[DFT-LDA] NbV3O10 in Pm (remark: doubtful: it includes the strain energy of another functional's geometry): energy of mixing from V2O5 and Nb2O5 in the P21/m structure = 13.48 meV/atom
[HSE06+D3(BJ)] Nb3VO10 in Pm (remark: doubtful: it includes the strain energy of another functional's geometry): energy of mixing from V2O5 and Nb2O5 in the P21/m structure = 31.16 meV/atom
[HSE06+D3(BJ)] NbVO5 in P21/m (remark: doubtful: it includes the strain energy of another functional's geometry): energy of mixing from V2O5 and Nb2O5 in the P21/m structure = 39.44 meV/atom